Calculated properties

Within r2SCAN+rVV10, Na3TbTm2Te6 (space group C2/m) is found to have an electron effective mass along [100] of 0.39 m₀, a conduction-band effective mass along b of 0.39 m₀ and an effective mass of electrons along the ab-plane normal of 0.64 m₀. Within r2SCAN+rVV10, Rb2NbI4Br2 (space group C2/m, No. 12) is found to have a conduction-band effective mass along b of 0.98 m₀ and an electron effective mass along [100] of 1.4 m₀. Fr2HgCl4 (space group I4/mmm, No. 139) was studied in r2SCAN+rVV10, where its m_n* parallel to the (001) plane equals 0.50 m₀ and its m_e*[001] equals 0.99 m₀. Within r2SCAN meta-GGA, CaRuO4F (space group C2/m, No. 12) is found to have an effective electron mass at 13° to the a direction of 3.2 m₀, an effective mass of electrons at an angle of 13° to the normal of the ab plane of 4.7 m₀ and a conduction-band effective mass along b of 5.0 m₀. LiTl(IO3)4 (space group P-1, No. 2) was studied in r2SCAN+rVV10, where its conduction-band effective mass at 18° from [1−10] equals 0.90 m₀, its conduction-band effective mass at 17° from [11−1] equals 1.4 m₀ and its conduction-band effective mass at 6° from [111] equals 3.3 m₀. Within r2SCAN+rVV10, Cs2SiSe3 (space group C2/m, No. 12) is found to have a conduction-band effective mass at 19° from [101] of 0.83 m₀, a conduction-band effective mass along b of 1.6 m₀ and a conduction-band effective mass at 2° from [10−1] of 3.4 m₀. EuY2Se4 (space group Pnma, No. 62) was studied in r2SCAN+rVV10, where its conduction-band effective mass along b equals 0.33 m₀, its m_e*[001] equals 0.74 m₀ and its electron effective mass along [100] equals 1.5 m₀. Within r2SCAN meta-GGA, hexagonal samarium sesquioxide (space group P-3m1, No. 164) is found to have a m_n* parallel to the (001) plane of 0.74 m₀ and a m_e*[001] of 0.99 m₀. NiPd(NH3)4(C2O4)2·4H2O (space group I222, No. 23) was studied in r2SCAN+U+rVV10, where its electron effective mass along [100] equals 10 m₀, its m_e*[001] equals 15 m₀ and its conduction-band effective mass along b equals 20 m₀. Within r2SCAN meta-GGA, Sr2GdOsO6 (space group C2/m, No. 12) is found to have a m_e* at 2° from the (100) plane normal of 0.55 m₀, an effective electron mass at 2° to the c direction of 1.0 m₀ and a conduction-band effective mass along b of 1.1 m₀. δ-rubidium triiodoplumbate was studied in r2SCAN+rVV10, where its conduction-band effective mass along b equals 0.23 m₀, its electron effective mass along [100] equals 0.87 m₀ and its m_e*[001] equals 32 m₀. NaPdBr4 (space group P21/c, No. 14) was studied in r2SCAN+rVV10, where its effective mass of electrons at an angle of 3° to the normal of the ab plane equals 5.0 m₀, its conduction-band effective mass along b equals 6.6 m₀ and its effective electron mass at 3° to the a direction equals 17 m₀.